amorphous indium gallium zinc oxide with an atomic ratio of In:Ga:Zn = 2:3:1, O atom (bonded to 3 In and 1 Zn; 3.35 Å from the defect) at an O vacancy (charge 0; the missing O was bonded to 2 In, 1 Ga and 1 Zn; nearest metals Zn at 1.4 Å, In at 1.8 Å, In at 2.3 Å, Ga at 2.7 Å and Ga at 3.8 Å) | LAK on r2SCAN geometries (remark: such values missed their lab check; a learned potential made the glass) | ¹⁷O C_Q: 1.24 MHz